- missing O atom near the SiO₂-on-4H-SiC interface on the polar faces (model 3), depth 4.4 Å in a-SiO₂ from interface 2 with the C face (0001̄) of 4H-SiC, site with 2 Si neighbours: HSE06 (remark: one site in one model) M_tot (spin) for charge state +2 0.00 μ_B, d_min(Si–Si) across the vacancy, q = +2 4.07 Å
- H interstitial near Si₃N₄ on both polar faces of GaN, 4.9 Å inside GaN from interface 2, where its N face (0001̄) meets Si₃N₄, charge +1 geometry bonded to 1 N, charge -1 geometry bonded to 3 Ga: HSE06 (remark: one site in one model) M_tot (spin) for charge state 0 1 μ_B, IAO charge of the H atom, charge state 0 0.05 e, maximum Hirshfeld spin moment on a single atom (H), charge state 0 0.36 μ_B
- As vacancy near the interface of pseudomorphic In₀.₅Ga₀.₅As on InP(001), depth in In₀.₅Ga₀.₅As = 0.8 Å relative to interface 1, first-shell neighbours 1×Ga, 3×In: HSE06 (remark: one site in one model) M_tot (spin) for charge state -2 1 μ_B, shortest Ga-In distance across the vacancy in charge state -2 2.99 Å, maximum Hirshfeld spin moment on a single atom (In), charge state -2 0.18 μ_B
- Zn on Al's site near the interface of amorphous Al2O3 on amorphous InGa3Zn2O8, 0.2 Å into the amorphous Al2O3 from interface 2, at a site bonded to 4 O: HSE06 (remark: one site in one model) M_tot (spin) for charge state -1 0.00 μ_B, shortest bond distance from the Zn atom, to a neighbouring O, charge state -1 1.918 Å, IAO charge of the Zn atom, charge state -1 1.54 e